[HSEsol] Ge2BiSbTe4Se (Cm) (remark: doubtful: it includes the strain energy of another functional's geometry): mixing enthalpy with respect to Cm Ge2BiSbTe5 and Cm Ge2BiSbSe5 = 1.800 meV per atom